At the harmonic transition-state theory on r2SCAN+rVV10//rev-vdW-DF2 level, bond cleavage in O₃* yielding O₂* and O* on the (111) facet of Ir after preadsorption of 1.2 C5H4Et per nm² (A = 1.61 nm²) (remark: the same calculation in rev-vdW-DF2 missed its lab check on clean surfaces' barriers; no saddle, as the path falls straight to the products) shows a log10 of the backward rate constant in s⁻¹ (300 °C, per site at unit coverages) of -6.2 and a log10 of the reaction probability per collision from the gas (300 °C, if the layer doesn't block it) of 0.0.
At the harmonic transition-state theory on r2SCAN+rVV10//rev-vdW-DF2 level, Ru(chd)(CO)₂* -> Ru(CO)₂* + chd* on ruthenium(0001) (chd: 1,3-cyclohexadiene) (remark: the same calculation in rev-vdW-DF2 missed its lab check on barriers; a ligand is bound by another atom than usual; DFT didn't follow the whole path; the saddle is mainly another motion than the bond's breaking) shows a log10 of the backward rate constant in s⁻¹ (300 °C, per site at unit coverages) of -1.3.
According to harmonic transition-state theory on r2SCAN+rVV10//rev-vdW-DF2, the elementary step Rh(CH₃)(PF₃)₂* + H* → Rh(PF₃)₂* + CH₄* on Rh(100) (remark: the same calculation in rev-vdW-DF2 missed its lab check on barriers; a ligand is bound by another atom than usual; the barrier may be far too high, as the path may not begin at the reactant's lowest pose) has a log10 of the backward rate constant in s⁻¹ (300 °C, per site at unit coverages) of 4.2.
At the harmonic transition-state theory on optB88-vdW//rev-vdW-DF2 level, the reaction H2* → 2 H* on Mo(321) precovered with 1.8 PhEt per nm² (1.67 nm² cell, PhEt: ethylbenzene) (remark: the same calculation in rev-vdW-DF2 missed its lab check on clean surfaces' barriers) shows a log10 of the backward rate constant in s⁻¹ (300 °C, per site at unit coverages) of 2.6 and a log10 of the reaction probability per collision from the gas (300 °C, if the layer doesn't block it) of -0.1.